* NbRh5ScZr5 [P1, #1], large pair separation: r2SCAN shortest Sc···Sc pair distance d_min 4.573 Å
* Rh4ScSn7 [Imma, #74], middle dopant–dopant configuration: r2SCAN shortest Sc···Sc pair distance d_min 4.756 Å
* C8Nb10ScTa5 [Pm, #6], dopants close together: r2SCAN shortest Sc···Sc pair distance d_min 3.125 Å
* ScTi7Ni4 [Imma], middle pair: r2SCAN shortest Sc···Sc pair distance d_min 3.955 Å